Q: What does DFT (LDA) give for trigonal ordered TaS0.5Se1.5 (space group P3m1, trigonal) (remark: doubtful: it includes the strain energy of another functional's geometry)?
A: The ΔE_f is -0.94 eV per atom.

Task: estimate the MACE-MPA-0 (machine-learned potential) result for tetragonal CaAl2HfO6 (space group P4/mmm, tetragonal).
Answer: ΔE_f -3.04 eV per atom

Task: estimate the MACE-MPA-0 (machine-learned potential) result for monoclinic ordered GdAl0.5Ga0.5O3 (space group Cm, monoclinic).
Answer: ΔE_f -2.89 eV per atom

Q: What does DFT-PBEsol give for orthorhombic BaMgTi2O6 (space group Pmm2, orthorhombic) (remark: doubtful: it includes the strain energy of another functional's geometry)?
A: The ΔE_f is -2.97 eV per atom.

Q: What does DFT-PBE give for monoclinic Rb2SrPbBr6 (space group P2_1/c, monoclinic)?
A: The ΔE_f is -1.74 eV per atom.

Task: estimate the MACE-MPA-0 (machine-learned potential) result for tetragonal TiWIr2 (space group P4/mmm, tetragonal).
Answer: ΔE_f -0.52 eV per atom

Q: What does DFT (LDA) give for monoclinic Nb3TiSe8 (space group C2/m, monoclinic) (remark: doubtful: it includes the strain energy of another functional's geometry)?
A: The ΔE_f is -0.77 eV per atom.

Task: estimate the DFT-PBEsol result for tetragonal Sr2HfRuO6 (space group P4/mmm, tetragonal).
Answer: ΔE_f -2.66 eV per atom